DFT results

Q: What does harmonic transition-state theory on rev-vdW-DF2 give for the dissociation of cyclo[CH(SiI)CHCHCHCH]* into cyclo[CH(Si)CHCHCHCH]* and I* on Sc/Si-terminated ScSi(010) (c < a < b setting) (remark: this method missed its lab check on barriers)?
A: The log10(k1/s⁻¹), forward step, T = 200 °C is 11.4, the log10(k1/s⁻¹), forward step, T = 300 °C is 11.5, the log10(k1/s⁻¹), forward step, T = 400 °C is 11.6 and the log10(k_rev/s⁻¹) at 300 °C, per site at unit coverages is -3.0.

Task: estimate the r2SCAN+rVV10 on r2SCAN geometries result for the recoil ejection of F from the surface of rearranged form of fluorinated wurtzite ZnO(10-10), with F (kick along the outward normal to the F atom, which has 2 F-Zn bonds to the surface and is outermost, 1.34 nm² cell at 0 K) (remark: not checked against measurements).
Answer: single-point removal energy of neutral F with no geometry optimization 5.59 eV

Q: What does r2SCAN+rVV10 give for an MFM capacitor at V = 0 (film: Pca21 Hf₀.₅Zr₀.₅O₂ (001), both electrodes: TiN (111) with N termination) (8 cation planes thick, ordered alloy, rock-salt TiN strained to fit the film, abrupt single-domain model, polarization counted from cubic fluorite, with 1/2 H added for each outermost cation at its top interface, polarized toward the top interface, at the interface that the polarization points toward) (remark: not checked against measurements; an electrode reconstructed; the film reconstructed here)?
A: The areal density of O-H bonds is 1.3 per nm², the shortest length of O-H bonds is 1.03 Å and the mean length of O-H bonds is 1.03 Å.

Q: What does HSE06 on r2SCAN+rVV10 geometries give for Ce-substituted wurtzite Zn₀.₆₇Mg₀.₃₃O (cation-site fraction 2.08%) with compensating cation vacancies (cation-site fraction 2.08%) (stress-free, one quasi-random Zn30Mg16CeO48 cell, lowest unconstrained path found for polarization reversal in 48 formula units) (remark: not checked against measurements; its saddle is one of uniform reversal)?
A: The polarization reversal barrier is 63.5 meV per formula unit.

Q: What does HSE06 on r2SCAN geometries give for an In atom (with a share of the trapped electrons; neighbours O at 2.07, 2.15, 2.31 and 2.58 Å; nearest metal In at 2.67 Å; 2.65 Å from the defect) at interstitial H (charge -1; as a hydroxyl; nearest metals In at 2.6 Å, Zn at 2.6 Å, In at 2.6 Å, In at 2.9 Å and Zn at 2.9 Å) in amorphous In-Zn oxide (In:Zn = 1:1) (remark: such values missed their lab check, which had only other elements; a learned potential made the glass; metals trap two of the electrons, and in HSE06 such forms are almost never as stable as charge +1; includes a lasting rearrangement of the glass)?
A: The ¹¹⁵In NQCC (C_Q) is -387 MHz and the asymmetry parameter η of the electric field gradient tensor is 0.81.

Q: What does optB88-vdW//rev-vdW-DF2 give for the reaction Ru(cod)(CO)3* → Ru(CO)3* + cod* on Ru(0001) precovered with 7.5 O per nm² (1.59 nm² cell, cod: 1,5-cyclooctadiene) (remark: the same calculation in rev-vdW-DF2 missed its lab check on clean surfaces' barriers; the barrier may be far too high, as the path may not begin at the reactant's lowest pose; only an estimate, as no saddle converged)?
A: The energy of the activated complex relative to the reactant in the gas phase is -1.08 eV and the change in apparent activation energy relative to the clean surface, both measured from the gas phase is 0.63 eV.

Q: What does harmonic transition-state theory on rev-vdW-DF2 give for the reaction Ir(PF3)* → Ir* + PF3* on Si-terminated IrSi(011) (axes b < a < c) precovered with 10.2 P per nm² (1.57 nm² cell) (remark: this method missed its lab check on clean surfaces' barriers)?
A: The log10(k1/s⁻¹), forward step, T = 200 °C is -3.4, the log10(k1/s⁻¹), forward step, T = 300 °C is -0.4 and the log10(k1/s⁻¹), forward step, T = 400 °C is 1.8.

Q: What does r2SCAN with a full core hole give for an O atom (neighbours Ga at 1.85 Å (which has 4 O), In at 2.08 Å (6 O), In at 2.14 Å (5 O), In at 2.59 Å (5 O)) in amorphous In-Ga-Zn-O (In:Ga:Zn = 3:1:1) (defect-free, quenched sample 8, 1 eV broadening, energy scale calibrated to ZnO's measured peak) (remark: such values missed their lab check; a learned potential made the glass)?
A: The O K-edge absorption onset at a cross section of 0.25 Mb is 532.38 eV, the normalized first moment of the O K-edge XAS spectrum over 528–548 eV is 538.38 eV, the E_peak (O K-edge XAS, peak 1 of 2) is 534.1 eV and the energy position of oxygen K-edge XANES peak 2 of 2 is 537.5 eV.